Simulation summary

MoCuAl (#74)
functional: PBEsol+DMFT
calculated band gap: 0.00 eV

Hf<sub>3</sub>Ge<sub>3</sub>N<sub>8</sub> (#166), (11-20) biaxial strain, ε = +3%
functional: r2SCAN+D3(BJ)-ATM
energy relative to the unstrained cell: 25.75 meV/atom
mean in-plane stress, positive in tension: 11.55 GPa